Benchmark for TlPO3 (P-421c)

Lattice constant c. Calculations give 11.07 Å with DFT-PBEsol. Experiment gives 11.087 Å.

Lattice constant a. Calculations give 7.58 Å with DFT-PBEsol. Experiment gives 7.635 Å.